DFT results

crystal	space group	functional	polycrystalline longitudinal elastic wave velocity vl [km s⁻¹]	transverse elastic wave velocity in the polycrystal [km s⁻¹]	Debye temperature from elastic wave velocities [K]
monoclinic In2GaPAs2	Pm	GGA-PBEsol	4.440	2.443	276.0
cubic TiMn2Sb	Fm-3m	PET-OMat-S (machine-learned potential)	5.971	3.253	447.4
cubic CoCuAl2	Fm-3m	EAM (force field)	4.433	1.957	277.3
FeNiZn2	P4/mmm	GGA-PBEsol	5.444	2.852	417.6
monoclinic CoNi4Cu5	C2/m	GGA-PBEsol	5.652	2.863	431.9
La2Pd6SnGe	C2/m	r²SCAN	3.861	1.830	222.4
B1 BaTe	-	HSEsol+SOC	3.322	1.888	179.5
orthorhombic BaPt2Cu2Au	Cccm	GGA-PBEsol	3.745	1.849	234.4
Ti2TaVO8	Imm2	GGA-PBEsol	7.904	4.222	639.6
In4GaAlN3As3	Cm	PET-OMAD-S (machine-learned potential)	4.519	2.187	272.2
tetragonal LaRhGa4SiGe	P4mm	HSE	4.610	2.331	293.6
tetragonal Ba2NiPd3P8	P-4m2	GGA-PBEsol	5.194	2.508	315.4
hexagonal GdPd2Si3	P6/mmm	r²SCAN	4.928	2.211	292.4
Sr2YScAu4Zn4	C2/m	GGA-PBEsol	3.251	1.491	179.7
orthorhombic Li2RuSnO6	Pnn2	GGA-PBEsol	5.588	3.006	452.6
tetragonal Ag2AlGaS4	I-4	GGA-PBEsol	4.824	2.212	269.9